Simulation summary

At the GGA-PBE level, WMoN2 in Cmce shows an a-axis lattice constant of 5.751 Å, a lattice constant b of 9.971 Å and a unit-cell parameter c of 5.714 Å.

At the GGA-PBE level, the (0 0 1) B20 CoSi surface in P2_13 (slab thickness = 6.6 Å) shows an electron work function of 4.55 eV. Experimentally, CoSi (P213) has a work function of 4.87 eV (polycrystal).

At the WC level, monoclinic Al3Ni in C2/m shows a computed energy gap of 0.00 eV. Measurements on Al3Ni (Pnma) find a band gap of 0 eV (metallic, no gap).

At the LDA level, the (0 1 0) monoclinic NiPtGeSi surface in P2_1/m (slab thickness = 7.1 Å) shows an electron work function of 5.01 eV.

According to LDA, a neutral Mg-site vacancy in γ-Mg2SiO4 (56-atom cell, chemical potentials of the pure elements) (remark: doubtful: it includes the strain energy of another functional's geometry) has an E_f of 8.25 eV.

At the PET-OMAD-S (machine-learned potential) level, rhombohedral Al4CuPt in R-3m shows a modulus of rigidity (Hill average) of 43.59 GPa, a modulus of elasticity (Hill average) of 115.1 GPa, an elastic stiffness c11 of 165.1 GPa, an elastic stiffness c12 of 76.06 GPa, an elastic stiffness c13 of 74.26 GPa and an elastic stiffness c33 of 184.9 GPa.

According to GGA-PBE, hexagonal Ni6PGa2 in P-62m has a cell volume per atom of 11.8 Å³/atom.

According to WC, monoclinic Pb12S10TeSe in C2/m (remark: doubtful: it includes the strain energy of another functional's geometry) has an enthalpy of mixing ΔH_mix from the P2/m end members Pb6S5Se and Pb6S5Te of 0.994 meV atom⁻¹.

At the PET-MAD-S 1.6 (machine-learned potential) level, a neutral Mo-on-Ta antisite in ScTaMo4 in F-43m (24-atom cell, from the pure elements) shows an E_f of 0.80 eV.

At the SevenNet-0 (machine-learned potential) level, a sheet of SnCuO2 in P4mm (1 layer) (remark: doubtful: it includes the strain energy of another functional's geometry) shows an E_f of -0.89 eV atom⁻¹.

At the GGA-PBE level, C substituting for N (site 2 of 7) in In5GaAlN7 in Cm (1 in 21) shows an a-axis lattice constant of 5.977 Å, a lattice constant b of 3.450 Å, a unit-cell parameter c of 20.05 Å, an average distance from the dopant site to its 4 nearest neighbors of 2.166 Å and a change in average atomic volume of 0.268 %.

At the HSE06@PBE level, the (11-20) rhombohedral BiLiO3 surface in R-3c (slab thickness = 10.9 Å) shows a computed energy gap of 1.08 eV. When bulk BiLiO3 (Pccn) is measured, the optical gap is 1.8 eV (diffuse reflectance).

At the GGA-PBE level, the (1 0 0) surface plane of lautite (CuAsS) (slab thickness = 5.7 Å) shows an EA of 4.29 eV.

According to rev-vdW-DF2, a free-standing 2D crystal of tetragonal SnPbO2 in P4mm (1 monolayer) has an E_f of -1.26 eV atom⁻¹.

At the r2SCAN+D3(BJ) level, a free-standing 2D crystal of monoclinic TiHf2S3Se3 in Cm (2 monolayers) shows an EA of 5.44 eV.

At the GGA-PBEsol level, a neutral In vacancy in In2GaAs3 in I-4m2 (30-atom cell) shows an average outward relaxation of the first-neighbor shell around the defect of -0.427 Å and a maximum host-atom displacement Δr_max of 0.500 Å.

At the TPSS level, a free-standing 2D crystal of orthorhombic Sb2Se3 (2 monolayers) shows a computed smallest direct gap of 0.970 eV. In experiments on bulk Sb2Se3 (orthorhombic, Pnma), the smallest direct gap is 1.17 eV (298 K).

At the GGA-PBEsol level, a (100) surface slab of CoLaSi (thickness ≈ 8 Å, indices referred to the ordered cell, Ga substituted for the outermost Si) shows an electronic DOS in a window of about ±0.2 eV centered on the Fermi energy of 0.892 states/eV per atom.

At the AM05 level, the (1 1 0) cubic PbGe surface in F-43m (slab thickness = 4.6 Å) (remark: doubtful: it includes the strain energy of another functional's geometry) shows a surface energy of 0.45 J m-2.

According to LDA, the (1 1 1) fcc Ni surface (slab thickness = 10.2 Å) has an electronic DOS in a window of about ±0.2 eV centered on the Fermi energy of 1.886 states/eV per atom, a spin polarisation in the vicinity of the Fermi level of -80.47 % and a largest atomic spin magnetic moment of 0.675 μB.

At the SCAN level, a free-standing 2D crystal of SnSeO4 shows a valence band maximum below the vacuum level of 8.18 eV.

According to PBE0, Cd2In3GaS8 in C2 has a computed energy gap of 2.72 eV.

According to PBE+D3(BJ), substitutional Sb on the S site in hexagonal WSSe in P-6m2 (site fraction 1/8) has an a-axis lattice constant of 3.240 Å, a unit-cell parameter c of 12.49 Å, an average distance from the dopant site to its 3 nearest neighbors of 2.732 Å and a change in average atomic volume of 1.809 %.

According to GGA-PBEsol, Ir substituting for Os (site 2 of 2) in OsSi in R3 (under +1% of biaxial strain in the (111) plane, 6.25% Ir) has an a-axis lattice constant of 6.774 Å, a unit-cell parameter c of 8.197 Å, an average distance from the dopant site to its 4 nearest neighbors of 2.428 Å and a change in average atomic volume of 0.132 %.